{"formula": "PtAl2", "sg": "Fm-3m", "case": "fluorite structure, uniaxial tension along [111], all other stress components relaxed", "xc": "DFT (r2SCAN)", "Pt-Al bond length (most elongated bond of this type) under a tensile strain of 12.5% [angstrom]": 2.734, "Pt-Al bond length (most elongated bond of this type) under a tensile strain of 15% [angstrom]": 2.783}